Computed values

We ran rev-vdW-DF2 on the reaction RuO(OH)* + H* → RuO* + H₂O* on the Ru(0001) surface (remark: this method missed its lab check; the saddle is only one stage's, and another may be higher; DFT didn't follow the whole path; the saddle is mainly another motion than the bond's breaking) and found that its activation energy relative to the separately adsorbed reactants is 1.17 eV.
We ran RPBE//rev-vdW-DF2 on the reaction CH3CH2C(O)CHCHCHCHCH* + O* → CH3CH2C(O)CHCHCCHCH* + OH* on Mo(110) and found that its activation energy relative to the separately adsorbed reactants is 1.50 eV.